Calculated properties

With rMS-RPBEl, we obtain for CsBr (P63/mmc) (remark: doubtful: it includes the strain energy of another functional's geometry) an energy of formation of -1.8 eV/atom. In the lab, CsBr (CsCl type, Pm-3m) shows a formation enthalpy of -94.3 kcal/mol (298 K).